First-principles data

| compound | symmetry | case | functional | remark | formation energy per atom [eV per atom] |
|---|---|---|---|---|---|
| tetragonal MoCr₄ | I4/m | - | GGA-PBEsol | - | 0.07 |
| Mo4WAl | C2/m | - | HSE06 hybrid DFT | - | -0.08 |
| rhombohedral InAlO₃ | R3c | - | SOGGA | doubtful: it includes the strain energy of another functional's geometry | -2.31 |
| tetragonal Mn₂FeGeN | I4/mcm | - | PET-OMat-S (machine-learned potential) | - | -0.25 |
| tetragonal Ca₄AuZn | P4/mmm | - | MACE-MPA-0 (machine-learned potential) | - | -0.37 |
| cubic Ta₃Ru | Fm3̄m | - | r2SCAN meta-GGA | - | -0.23 |
| La2Pd4Pt2Ga | C2/m | - | r2SCAN meta-GGA | - | -0.93 |
| monoclinic Sr₄CdInSnSi | Cm | - | r2SCAN meta-GGA | - | -0.54 |
| tetragonal TiAl₈ | I4/mmm | - | PET-MAD-S 1.6 (machine-learned potential) | - | -0.12 |
| monoclinic Cu₄HfZrSe₆ | Pm | - | mBEEF | doubtful: it includes the strain energy of another functional's geometry | -0.76 |
| monoclinic TiSn₂S₂Se₄ | C2/m | two-dimensional crystal, 1 layer | mBEEF | doubtful: it includes the strain energy of another functional's geometry | -0.59 |
| monoclinic Sr₂P₂O₇ | C2/m | - | GGA-PBEsol | - | -2.83 |